DFT results

Compound	Space group	System	Theory	Remark	Result	measured
wurtzite-stannite MgCu₂SiS₄	-	-	HSEsol	-	computed widest band gap in the vicinity of the Fermi level 3.083 eV; computed E_LUMO − E_HOMO 3.083 eV	band gap 3.2 eV (orthorhombic)
AgInHfS4	Imma	neutral Hf vacancy, 56-atom cell	hybrid DFT (HSE06)	doubtful: the run may have ended in a false, metastable or unconverged electronic or spin state	computed widest band gap in the vicinity of the Fermi level 1.551 eV; computed E_LUMO − E_HOMO 0.000 eV	-
monoclinic YInAl₄N₆	Cm	-	EV93	-	computed widest band gap in the vicinity of the Fermi level 2.671 eV; computed E_LUMO − E_HOMO 2.671 eV	-
orthorhombic TiMnO₄	Cccm	neutral oxygen monovacancy (next to 1 Mn and 2 Ti), 36-atom simulation cell	HISS	doubtful	computed widest band gap in the vicinity of the Fermi level 2.249 eV	-